With ωB97M-V//ωB97X-D3(BJ), we obtain for the gas-phase abstraction Ni(EtCp)2 + F → Ni(cyclo[C(CHCH3)CHCHCHCH])(EtCp) + HF a Eckart tunneling factor at the highest transition state (100 °C) of 1, a Eckart tunneling factor at the highest transition state (200 °C) of 1, a Eckart tunneling factor at the highest transition state (300 °C) of 1 and a Eckart tunneling factor at the highest transition state (400 °C) of 1.
Calculations on the gas-phase reaction Hf(N(CH3)2)3Cp + Si(NH2)4 → Hf(N(CH3)2)3(NH2) + Si(NH2)3(cyclo[CHCHCHCHCH]) (second reactant: a molecular model of an amino group; surface modeled: silicon nitride) with ωB97M-V//ωB97X-D3(BJ) (remark: another of the model's groups binds in the highest saddle, which may lie too low) yield a Eckart tunneling factor at the highest transition state (100 °C) of 1, a Eckart tunneling factor at the highest transition state (200 °C) of 1, a Eckart tunneling factor at the highest transition state (300 °C) of 1 and a Eckart tunneling factor at the highest transition state (400 °C) of 1.
Calculations on the gas-phase reaction Mo(cyclo[CH2CHCHCHCHCHCH])(CO)2 + Si(NH2)(OSiH3)3 → MoH(NHSi(OSiH3)3)(cyclo[CH2CHCHCHCHCHCH])(CO)2 (second reactant: a molecular model of an amino group on oxide; surface modeled: silicon oxynitride) with ωB97M-V//ωB97X-D3(BJ) yield a Eckart tunneling factor at the highest transition state (100 °C) of 1.8, a Eckart tunneling factor at the highest transition state (200 °C) of 1.4, a Eckart tunneling factor at the highest transition state (300 °C) of 1.3 and a Eckart tunneling factor at the highest transition state (400 °C) of 1.2.
Calculations on the vapor-phase protonolysis of Al(CH3CH(CH3)O)(CH3)2 with CH3OH, yielding Al(CH3O)(CH3)2 + CH3CH(CH3)OH with ωB97M-V//ωB97X-D3(BJ) yield a Eckart tunneling factor at the highest transition state (100 °C) of 1, a Eckart tunneling factor at the highest transition state (200 °C) of 1, a Eckart tunneling factor at the highest transition state (300 °C) of 1 and a Eckart tunneling factor at the highest transition state (400 °C) of 1.
With ωB97M-V//ωB97X-D3(BJ), we obtain for the gas-phase reaction Ru(C2H5)Cp(CO)2 + Si(OH)(NH2)3 → Ru(OSi(NH2)3)Cp(CO)2 + C2H6 (second reactant: a molecular model of a silanol on nitride; surface modeled: silicon nitride) (remark: another of the model's groups binds in the highest saddle, which may lie too low) a Eckart tunneling factor at the highest transition state (100 °C) of 5.5, a Eckart tunneling factor at the highest transition state (200 °C) of 2.5, a Eckart tunneling factor at the highest transition state (300 °C) of 1.8 and a Eckart tunneling factor at the highest transition state (400 °C) of 1.5.
With ωB97M-V//ωB97X-D3(BJ), we obtain for the gas-phase protolysis Ir(acac)(cod) + (CH3)2NNH2 → Ir(CH3N(CH3)NH)(cod) + Hacac (Hacac: acetylacetone (enol), acac: acetylacetonate, cod: 1,5-cyclooctadiene) a Eckart tunneling factor at the highest transition state (100 °C) of 1, a Eckart tunneling factor at the highest transition state (200 °C) of 1, a Eckart tunneling factor at the highest transition state (300 °C) of 1 and a Eckart tunneling factor at the highest transition state (400 °C) of 1.
With ωB97M-V//ωB97X-D3(BJ), we obtain for the SiCl(CH2)(CH3)2 + CHF3 abstraction channel of the gas-phase SiCl(CH3)3 + CF3 reaction a Eckart tunneling factor at the highest transition state (100 °C) of 9.8, a Eckart tunneling factor at the highest transition state (200 °C) of 4, a Eckart tunneling factor at the highest transition state (300 °C) of 2.6 and a Eckart tunneling factor at the highest transition state (400 °C) of 2.
With ωB97M-V//ωB97X-D3(BJ), we obtain for the gas-phase protolysis SiCl(CH3)2(OH) + H2O → SiCl(CH3)(OH)2 + CH4 a Eckart tunneling factor at the highest transition state (100 °C) of 2.9, a Eckart tunneling factor at the highest transition state (200 °C) of 1.8, a Eckart tunneling factor at the highest transition state (300 °C) of 1.5 and a Eckart tunneling factor at the highest transition state (400 °C) of 1.3.